[r²SCAN+rVV10] a rearranged form of amorphous SiO2 with free OH, after adsorbing 1.4 HF per nm², 1.45 nm² cell (remark: a rebuilt layer, which a real surface needn't reach; from a provisional projection; one patch of a glass that a learned potential made): mean F-Si ICOHP (added F bonded to 1 Si) = -9.19 eV, mean F-Si bond order ICOBI (added F bonded to 1 Si) = 0.69